Simulation summary

compound  symmetry  system  theory  result
VW₂MoSi₈  No. 10  ε_biax = -1% in the (010) plane  DFT-r2SCAN  longest distance from V to its first shell of neighbours 2.587 Å; strain normal to the (010) plane 0.312 %
ordered Hg₀.₅Zn₀.₅Te  No. 186  -  PET-MAD-S 1.6 (machine-learned potential)  elastic constant C44 16.62 GPa; Poisson's ratio (Hill average) 0.314; longitudinal speed of sound in a polycrystal 3.137 km/s; transverse speed of sound in a polycrystal 1.633 km/s; elastic Debye temperature 171.5 K
ordered BaZr₀.₅Ti₀.₅O₃  No. 38  -  rev-vdW-DF2  electron effective mass 0.68 electron masses
Co2CuAl2  R-3m  -3.6% biaxial strain in the (0001) plane  DFT-PBEsol  density of states within about 0.2 eV of the Fermi level 1.124 states/eV per atom; spin polarisation near the Fermi level -51.35 %; largest spin moment on one atom 1.003 μB